Simulation summary

With RPBE//r2SCAN+rVV10, we obtain for the etch step (*Ge)2(*GeF)SiF + HF(g) → (*Ge)2SiF2 + *GeHF (HF breaking the Si-Ge dimer bond) on Si0.5Ge0.5(100)(2×1) with one F per dimer atom (bonded neighbors of one Si in the initial state: F (1.59 Å), Ge (2.38 Å), Ge (2.39 Å), Ge (2.46 Å), lateral cell area 1.22 nm²) (remark: r2SCAN+rVV10 missed its lab check on barriers; one random arrangement of the alloy) an activation barrier relative to the adsorbed state of 1.25 eV, a saddle-point energy relative to the separated reactants of 1.25 eV and a reverse reaction barrier of 2.17 eV.

With RPBE//r2SCAN+rVV10, we obtain for the ligand transfer F* + Hacac → acac* + HF, which hands acac to a top Hf atom (originally bonded to 5 F and 1 O) on F-covered amorphous HfO2 (6.7 F atoms/nm²) (periodic surface cell, 1.19 nm² in area) (remark: r2SCAN+rVV10 missed its lab check on barriers; a higher saddle may lie on the way; one patch of a glass that a learned potential made; the barrier may be largely the molecule's release from another site; the saddle may be that of another motion; the surface is metastable, as it has a lower form) an activation barrier relative to the adsorbed state of 0.89 eV, a saddle-point energy relative to the separated reactants of 0.32 eV and an Ea,reverse relative to an intermediate of 0.45 eV.

With HSE06-D3(BJ)//r2SCAN+rVV10 with a ωB97M-V cluster correction, we obtain for the etch step (*O)2Si(OH)2 + HCOOH(g) → (*O)Si(OCHO)(OH)2 + *OH (HCOOH breaking the Si-O back bond; once the site has reacted with 1 H2O) on amorphous SiO2 with a surface OH density of 4.1 nm⁻² (initial d(Si-O) = 1.61, 1.63, 1.63, 1.63 Å at the reacting Si, 1.63 Å bond broken, cell area 1.45 nm²) (remark: r2SCAN+rVV10 missed its lab check on barriers; one patch of a glass that a learned potential made; one site of one small amorphous model; the surface is metastable, as it has a lower form) an activation barrier relative to the adsorbed reactants of 1.47 eV, a saddle-point energy relative to the separated-reactant asymptote of 0.63 eV and an Ea,rev of 0.61 eV.

Calculations on the etch step (*Si)GeH(OH)2 + H2O(g) → *SiH + GeH(OH)3(g) (H2O breaking the last Ge-Si back bond) on Si(111) with one H bonded to every outermost Si atom (periodic surface cell, 1.15 nm² in area) with ωB97M-V//r2SCAN+rVV10 with a CCSD(T) cluster correction (remark: r2SCAN+rVV10 missed its lab check on barriers) yield an activation barrier relative to the adsorbed state of 1.98 eV, a saddle-point energy relative to the separated reactants of 1.61 eV and an Ea,rev (from the adsorbed products) of 1.74 eV.